First-principles data

Experimentally, undoped MgSiO3 (enstatite, Pbca) has a band gap of 8.8 eV (300 K, normal-incidence specular reflectance). According to HISS, a Pb-on-Mg substitution in akimotoite (MgSiO3) (1 in every 8 substituted) has a computed maximum gap around the Fermi energy of 6.327 eV and a computed gap between the highest occupied and lowest unoccupied levels of 6.327 eV.